Computed values

formula  symmetry  case  theory  remark  result
WMoSi4 (tungsten molybdenum silicide)  P21/m  (010) face, 9.0 Å thick  GGA-PBEsol  -  avg. NN distance rNN 2.528 Å; separation of the film's two opposite outermost atomic planes 6.862 Å; shortest interatomic distance 2.498 Å
Rb2PdC2 (rubidium palladium carbide)  P-3m1  (11-20) face, 5.5 Å thick  GGA-PBE  -  avg. NN distance rNN 2.089 Å; separation of the film's two opposite outermost atomic planes 3.469 Å; shortest interatomic distance 1.272 Å
AgFeAs (silver iron arsenide)  P4/nmm  (001) face, 6.1 Å thick  GGA-PBE  doubtful  avg. NN distance rNN 2.523 Å; separation of the film's two opposite outermost atomic planes 3.904 Å; shortest interatomic distance 2.403 Å
GaAlO3 (gallium aluminum oxide)  R-3  (0001) face, 17.9 Å thick  GGA-PBE  -  avg. NN distance rNN 1.885 Å; separation of the film's two opposite outermost atomic planes 15.93 Å; shortest interatomic distance 1.793 Å
TiMoN (titanium molybdenum nitride)  I-4m2  (100) face, 8.5 Å thick  GGA-PBE  -  avg. NN distance rNN 2.051 Å; separation of the film's two opposite outermost atomic planes 6.894 Å; shortest interatomic distance 1.998 Å
α-CdSO4 (100)  -  13.1 Å thick  GGA-PBE  -  avg. NN distance rNN 1.621 Å; separation of the film's two opposite outermost atomic planes 12.21 Å; shortest interatomic distance 1.483 Å
β-Mg2P2O7  C2/m  (110) surface, 15.0 Å film  GGA-PBEsol  -  avg. NN distance rNN 1.626 Å; separation of the film's two opposite outermost atomic planes 14.10 Å; shortest interatomic distance 1.522 Å
rock-salt CaSe (001)  Fm-3m  8.8 Å thick  r²SCAN  -  avg. NN distance rNN 2.934 Å; separation of the film's two opposite outermost atomic planes 6.026 Å; shortest interatomic distance 2.895 Å
TaP (tantalum phosphide)  P-6m2  (11-20) face, 9.9 Å thick  GGA-PBEsol  -  avg. NN distance rNN 2.482 Å; separation of the film's two opposite outermost atomic planes 8.319 Å; shortest interatomic distance 2.446 Å
TiCrSb2 (titanium chromium antimonide)  P-3m1  (11-20) face, 4.0 Å thick  GGA-PBEsol  -  avg. NN distance rNN 2.665 Å; separation of the film's two opposite outermost atomic planes 2.881 Å; shortest interatomic distance 2.647 Å
Ag-Ni-Sn compound Ag2NiSn  Pmn21  (100) face, 4.6 Å thick  GGA-PBEsol  -  avg. NN distance rNN 2.646 Å; separation of the film's two opposite outermost atomic planes 2.540 Å; shortest interatomic distance 2.603 Å
PbSb2O6-type SrSb2O6 (11-20)  P-31m  8.1 Å thick  GGA-PBE  -  avg. NN distance rNN 2.018 Å; separation of the film's two opposite outermost atomic planes 7.381 Å; shortest interatomic distance 1.861 Å
FeCoNi2B2 (iron cobalt nickel boride)  Fmm2  (110) face, 5.4 Å thick  GGA-PBEsol  -  avg. NN distance rNN 2.015 Å; separation of the film's two opposite outermost atomic planes 4.548 Å; shortest interatomic distance 1.947 Å
Hf-Zr compound HfZr  R-3m  (10-10) face, 6.3 Å thick  GGA-PBEsol  -  avg. NN distance rNN 2.963 Å; separation of the film's two opposite outermost atomic planes 5.112 Å; shortest interatomic distance 2.923 Å
Sn3SSe5  R3  sheet, 2-layer-thick film  PBE+D3(BJ)  -  avg. NN distance rNN 2.667 Å; thickness excluding van der Waals radii 9.203 Å; average interlayer distance d 5.993 Å
PdNi4  C2/m  (100) surface, 10.8 Å film  GGA-PBEsol  -  avg. NN distance rNN 2.408 Å; separation of the film's two opposite outermost atomic planes 9.631 Å; shortest interatomic distance 2.332 Å